Computed values

Formula, Case, Theory, Remark, Harmonic Gibbs free energy of adsorption at 10 Pa and 200 °C [eV], Harmonic Gibbs free energy of adsorption at 10 Pa and 300 °C [eV], Harmonic Gibbs free energy of adsorption at 10 Pa and 400 °C [eV]
WOF adsorbed on W(110), -, rev-vdW-DF2, this method missed its lab check on binding energies, -4.92, -4.63, -4.34
O2 on Rh(111), -, RPBE//rev-vdW-DF2, "the same calculation in rev-vdW-DF2 missed its lab check on binding energies; some starts fell apart, so it may be short-lived", 0.30, 0.54, 0.79
CH3CCC(CH3)O adsorbed on Mo(110), -, rev-vdW-DF2, this method missed its lab check on binding energies, -3.40, -3.08, -2.76
adsorbed cyclo-C(CH2CH3)CH2CH2CH2CH on the (111) surface of nickel, -, rev-vdW-DF2, this method missed its lab check on binding energies, 0.23, 0.52, 0.80
Ti(N(CH3)2)4 adsorbed on the Al-terminated Al3Ti(110) surface, -, optB88-vdW//rev-vdW-DF2, the same calculation in rev-vdW-DF2 missed its lab check on binding energies, 0.27, 0.66, 1.04
"PH3 on Ni-terminated δ-Ni2Si(100), axes b < a < c", -, optB88-vdW//rev-vdW-DF2, the same calculation in rev-vdW-DF2 missed its lab check on binding energies, -0.36, -0.14, 0.07
AlH2(acetylacetonate) adsorbed on Al/Rh-terminated RhAl(110), acac: acetylacetonate, RPBE//rev-vdW-DF2, the same calculation in rev-vdW-DF2 missed its lab check on binding energies, -0.93, -0.65, -0.38
H2O adsorbed on Mo/N-terminated β-Mo2N(001), -, RPBE//rev-vdW-DF2, the same calculation in rev-vdW-DF2 missed its lab check on binding energies, 0.75, 0.96, 1.18
CH3C(O)NCH2 adsorbed on Cu(111), -, r2SCAN+rVV10//rev-vdW-DF2, the same calculation in rev-vdW-DF2 missed its lab check on binding energies, -0.36, -0.07, 0.22
MoBr3 adsorbed on Mo/Si-terminated tetragonal MoSi2(110), -, rev-vdW-DF2, this method missed its lab check on binding energies, -3.69, -3.40, -3.11
AlH2[MeC(NMe)2] on the Ir(111) surface, "Me-amd: N,N'-dimethylacetamidinate", r2SCAN+rVV10//rev-vdW-DF2, the same calculation in rev-vdW-DF2 missed its lab check on binding energies; a bond is so stretched that an adsorbate may be little more than its pieces, -3.42, -3.15, -2.88
CH4 adsorbed on Si-terminated C49-TiSi2(021) (axes a < c < b), -, r2SCAN+rVV10//rev-vdW-DF2, the same calculation in rev-vdW-DF2 missed its lab check on binding energies, 0.68, 0.83, 0.98
CH3 on Ru(10-15), -, optB88-vdW//rev-vdW-DF2, the same calculation in rev-vdW-DF2 missed its lab check on binding energies, -1.36, -1.12, -0.89
Al(N(CH3)2)Br2 fragment on the aluminum-terminated Al3Ta(110) surface, -, optB88-vdW//rev-vdW-DF2, the same calculation in rev-vdW-DF2 missed its lab check on binding energies, -1.36, -1.07, -0.78
AlH3 adsorbed on Al-terminated RuAl(100), -, optB88-vdW//rev-vdW-DF2, the same calculation in rev-vdW-DF2 missed its lab check on binding energies, -1.09, -0.84, -0.58
AlClF2 on Al/Ni-terminated NiAl(110), -, r2SCAN+rVV10//rev-vdW-DF2, the same calculation in rev-vdW-DF2 missed its lab check on binding energies, -0.87, -0.60, -0.34
AlI3 adsorbed on Al/Sc-terminated Al3Sc(111), -, rev-vdW-DF2, this method missed its lab check on binding energies, -1.22, -0.96, -0.70
AlFI2 adsorbed on Al/Ir-terminated IrAl(110), -, rev-vdW-DF2, "this method missed its lab check on binding energies; some starts fell apart, so it may be short-lived", -1.82, -1.55, -1.28